{"compound": "monoclinic Pd2In", "space_group": "C2/m, No. 12", "system": "neutral interstitial B (B_i), 36 atoms per supercell", "method": "r²SCAN+D3(BJ)", "mean density of states in a window of roughly ±0.4 eV centred on E_F [states/eV per atom]": 0.325}
{"compound": "IrCoCu2Al6", "space_group": "P3m1", "system": "neutral Co vacancy, 40-atom cell", "method": "LDA", "mean density of states in a window of roughly ±0.4 eV centred on E_F [states/eV per atom]": 0.276}
{"compound": "Pt9ZnSn2", "space_group": "P4/mmm", "system": "Bi substituting for Sn, 1 in 8", "method": "r²SCAN", "mean density of states in a window of roughly ±0.4 eV centred on E_F [states/eV per atom]": 0.497}
{"compound": "cubic Ir2AuTe4", "space_group": "Fd-3m, No. 227", "system": "I atom occupying a Te lattice site (I_Te), site fraction 1/32", "method": "LDA", "mean density of states in a window of roughly ±0.4 eV centred on E_F [states/eV per atom]": 0.386}
{"compound": "ZrAg2In", "space_group": "Fm-3m", "system": "(110) surface, 4.7 Å film", "method": "r²SCAN+SOC", "WF [eV]": 4.0}
{"compound": "monoclinic K2HgTe2", "space_group": "C2/m, No. 12", "method": "PBEsol+D3", "calculated lowest direct bandgap [eV]": 1.625}
{"compound": "Bi3InS6", "space_group": "P21/m", "system": "(010) surface, 4.0 Å film", "method": "PBEsol", "average nearest-neighbor distance ⟨d_NN⟩ [angstrom]": 2.497, "vertical distance between the film's topmost and bottommost nuclei [angstrom]": 2.950, "smallest interatomic separation [angstrom]": 2.407}
{"compound": "xifengite (Fe5Si3)", "system": "In atom occupying a Fe lattice site (In_Fe) (15-fold site), site fraction 1/20", "method": "SCAN+rVV10", "remark": "doubtful: it includes the strain energy of another functional's geometry", "substitution energy [eV]": 1.8}
{"compound": "orthorhombic CuRhSiS4", "space_group": "Imma, No. 74", "method": "evGW0@r²SCAN", "calculated max. energy gap near E_F [eV]": 1.617, "calculated E_gap (HOMO-LUMO) [eV]": 1.617}
{"compound": "hexagonal Hf4GaC2Se", "space_group": "P-6m2, No. 187", "system": "neutral C-site vacancy (V_C), 32-atom supercell, referenced to the pure elements", "method": "MACE-MPA-0 (machine-learned potential)", "defect formation enthalpy ΔH_f [eV]": 3.0}
{"compound": "α-zinc orthosilicate", "method": "HSE06", "calculated energy gap [eV]": 4.8, "observed": "band gap = 5.4 eV (willemite)"}
{"compound": "tetragonal HfTiZn2", "space_group": "P4/mmm, No. 123", "system": "W atom occupying a Ti lattice site (W_Ti), site fraction 1/8", "method": "HSE06", "remark": "doubtful: it includes the strain energy of another functional's geometry", "substitution energy [eV]": 2.0}
{"compound": "Al5As4Sb", "space_group": "Imm2", "method": "r²SCAN", "Debye temperature from elastic constants [K]": 379.4}
{"compound": "Lu2Ge2O7", "space_group": "C2/m", "method": "PBEsol", "remark": "doubtful", "m_h* (harmonic average over directions) [m_0]": 2.715}
{"compound": "WC-type molybdenum monocarbide", "system": "Bi atom occupying a Mo lattice site (Bi_Mo), site fraction 1/18", "method": "PBEsol", "mean density of states in a window of roughly ±0.4 eV centred on E_F [states/eV per atom]": 0.273}
{"compound": "rhombohedral InGeTe3", "space_group": "R-3, No. 148", "system": "sheet, 2-layer", "method": "LDA", "calculated lowest direct bandgap [eV]": 0.663}
{"compound": "K2LiScCl6", "space_group": "I4/m", "system": "(100) surface, 3.4 Å film", "method": "HISS", "CBM depth below vacuum [eV]": 3.5}
{"compound": "orthorhombic MnCo3B2", "space_group": "Fmm2, No. 42", "system": "neutral Mn-on-Co antisite defect (Mn_Co) (next to 4 B, 7 Co and 4 Mn), 36-atom supercell, referenced to the pure elements", "method": "MACE-MPA-0 (machine-learned potential)", "defect formation enthalpy ΔH_f [eV]": -0.3}
{"compound": "Ti2AlC", "space_group": "R3m", "system": "neutral Al vacancy, 64-atom cell", "method": "PBEsol", "mean density of states in a window of roughly ±0.4 eV centred on E_F [states/eV per atom]": 0.484}
{"compound": "monoclinic Pb3Sn2S3Te2", "space_group": "Cm, No. 8", "method": "PBEsol", "calculated max. energy gap near E_F [eV]": 0.604, "calculated E_gap (HOMO-LUMO) [eV]": 0.604}
{"compound": "orthorhombic BaSeS", "space_group": "Cmcm, No. 63", "system": "neutral Se-site vacancy (V_Se), 30 atoms per supercell", "method": "r²SCAN+D3(BJ)", "average displacement of first-nearest-neighbor atoms away from the defect site [angstrom]": -0.325, "maximum change in position of a host atom [angstrom]": 0.358}
{"compound": "orthorhombic plumbic oxide (PbO2)", "space_group": "Pnnm, No. 58", "system": "(100) surface, thickness t = 12.5 Å", "method": "r²SCAN", "surface energy per unit area [J/m2]": 1.0}
{"compound": "Mg2MnI6", "system": "neutral Mg-site vacancy (V_Mg) in a sheet, 36 atoms per supercell", "method": "vdW-DF-C09", "M_tot per cell [μ_B]": 18, "largest on-site spin moment [μ_B]": 4.401}
{"compound": "orthorhombic Ca2CdAsBi", "space_group": "Cmc21, No. 36", "system": "(010) surface, thickness t = 8.1 Å", "method": "r²SCAN+D3(BJ)-ATM", "CBM depth below vacuum [eV]": 2.2}